First-principles data

According to HISS, the N_O defect in a-In-Ga-Zn-O with a cation ratio of In:Ga:Zn = 1:1:2 (averaged across sites, E_F at the CBM, relative to half the N2 and half the O2 energies) (remark: a learned potential made the glass; not checked against measurements, and a related check on crystals missed; a single hole may be bound too weakly) has a ΔE_f (charge 0) of 4.78 eV.
At the HISS level, an O vacancy near the interfaces of HfO2 over SiO2 on Si(001) (3.5 Å into the amorphous HfO2 from interface 2, the first interface of SiO2 with HfO2, at a site bonded to 3 Hf, Fermi level at the VBM of Si, against O2 molecules) (remark: one site in one model; a nearby site is lower; a lower state of another sort isn't counted; not checked against measurements) shows a ΔE_f, charge state +1 of 5.81 eV.
According to HISS, interstitial H near the interface of amorphous HfO2 on amorphous In2O3 (6.8 Å into the amorphous In2O3 from interface 2, bonded to 1 O at charge +1, bonded to 2 In at charge -1, Fermi level at the VBM of amorphous In2O3, against H2 molecules) (remark: one site in one model; not converged with the cell's size; not checked against measurements) has a ΔE_f, charge state 0 of 2.43 eV.
At the optB88-vdW//rev-vdW-DF2 level, HfCp2 adsorbed on Si-terminated HfSi(210) (axes b < c < a) (remark: the same calculation in rev-vdW-DF2 missed its lab check) shows a formation energy referenced to solid Hf and gas-phase CH4 and H2 of 9.03 eV.
According to RPBE//rev-vdW-DF2, cyclo[CH2CH2CH2CH2CH2CH] adsorbed on the Si-terminated (112) surface of tetragonal MoSi2 (remark: the same calculation in rev-vdW-DF2 missed its lab check) has an E_f (vs. CH4(g), H2(g)) of 4.92 eV.
According to DD-PBE0, one extra H2O molecule (intact or dissociated into two OH groups) in amorphous In-Ga-Zn-O (In:Ga:Zn = 2:1:3) (at a site beside a void where it rests at charge 0 as two hydroxyls, with O bonded to Zn at 1.92 Å, Zn at 2.01 Å, In at 2.25 Å, and O bonded to Zn at 1.92 Å, Zn at 2.06 Å, Zn at 2.20 Å, Fermi level at the conduction band minimum, against water vapour) (remark: a learned potential made the glass; not checked against measurements, and a related check on crystals missed; without dispersion; one site in one model) has a ΔE_f (charge 0) of -0.64 eV.
According to optB88-vdW//rev-vdW-DF2, the Mo(NH2)(PF3) adsorbate on the mixed molybdenum/nitrogen termination of beta-Mo2N(001) (remark: the same calculation in rev-vdW-DF2 missed its lab check; some starts fell apart, so it may be short-lived) has a reaction energy of formation from solid molybdenum and the gases HF, PH3, NH3 and H2 of -2.92 eV.
At the optB88-vdW//rev-vdW-DF2 level, cyclo[CCHCHCHCHCH] adsorbed on Si-terminated C49-TiSi2(021) (axes a < c < b) (remark: the same calculation in rev-vdW-DF2 missed its lab check) shows an E_f (vs. CH4(g), H2(g)) of 5.80 eV.